Within HSE06, the (001) surface of RhCo3Ni2Al6 [C2/m] (6.1 Å film) is found to have a density of states within about 0.2 eV of the Fermi energy of 0.216 states/eV per atom, a spin polarisation near the Fermi level of 35.99 % and a largest local magnetic moment (spin contribution) of 1.615 Bohr magnetons.
Within r2SCAN+SOC, the (100) surface of LaRu2SiAs [I4mm] (6.3 Å film) is found to have a density of states within about 0.2 eV of the Fermi energy of 0.743 states/eV per atom.
The (001) surface of UTcC2 [Pnma, orthorhombic] (5.5 Å thick) was studied in r2SCAN+D3(BJ), where its density of states within about 0.2 eV of the Fermi energy equals 1.128 states/eV per atom.
The (110) surface of TaIr4Al5 [P4/mmm] (8.3 Å film) was studied in HSE06, where its density of states within about 0.2 eV of the Fermi energy equals 0.296 states/eV per atom.